Simulation summary

* inward C diffusion at the δ-Ni2Si(100) surface with Ni termination, b<a<c, 1.9 C/nm², from the preferred site on the surface down to the preferred site no deeper than 2.15 Å: rev-vdW-DF2 (remark: not checked against measurements; the highest saddle may be that of a move along the surface) shift in activation energy due to zero-point vibrations -0.03 eV